Computed values

body-centered tetragonal indium(001) on top of orthorhombic YCuS₂(100) by r2SCAN+rVV10 with HSE06 band edges (remark: this method failed a lab check: a barrier's change between two metals on one substrate) => barrier height Φ_Bn 0.70 eV, barrier height Φ_Bp 1.95 eV
nickel monoaluminide (110) bonded to baddeleyite-structured zirconia(1̄11) by r2SCAN+rVV10 => interfacial distance 1.60 angstrom
HfGe contact to aluminum antimonide (001) by r2SCAN => interface energy E_int 0.99 J/m²
film of tetragonal zinc tin arsenide (100) on cubic gallium arsenide (100), coincidence cell 2 by HSE06 (remark: not checked against measurements) => valence-band edge of ZnSnAs₂ above that of GaAs 0.11 eV, conduction-band edge of ZnSnAs₂ above that of GaAs -0.56 eV
silver(001) bonded to B-ended niobium diboride (0001) by r2SCAN+rVV10 => work of separation 2.45 J/m², W_ad (capped at 2γ_metal) 2.45 J/m², Young's contact angle 27 degrees, interfacial distance 2.23 angstrom
largely disordered La₃Ir/amorphous zirconia, with 2 O/nm² at the interface by r2SCAN (remark: a learned potential made the glass; this method failed its lab check) => EWF 3.538 eV
ScNi2 on 6H-SiC(0001) by r2SCAN => interface energy E_int 1.15 J/m²
osmium diboride contact to gallium arsenide (110) by r2SCAN => interface energy E_int 1.51 J/m²
TiCu₂Al contact to germanium(001) by r2SCAN => interface energy E_int 0.98 J/m²
Al0.125Ga0.875N/GaN on ZnO(0001) by HSE06 + SOC => conduction-band edge of GaN above that of Al₀.₁₂₅Ga₀.₈₇₅N -0.139 eV, calculated band gap of Al₀.₁₂₅Ga₀.₈₇₅N 3.247 eV, calculated band gap of GaN 3.036 eV
film of indium monoselenide (0001) (P6₃/mmc) on trigonal SrZn₂P₂(0001) by r2SCAN+rVV10 with HSE06 band edges => valence-band edge of InSe above that of SrZn₂P₂ -1.26 eV, conduction-band edge of InSe above that of SrZn₂P₂ -1.58 eV
Ag on BAs(110) by r2SCAN with HSE06 band edges (remark: this method failed a lab check: a barrier's change between two contacts on one III–V crystal; this method failed a lab check: a barrier's change between two nitrides or other such compounds on Si or Ge) => barrier height Φ_Bn 1.42 eV, barrier height Φ_Bp 0.34 eV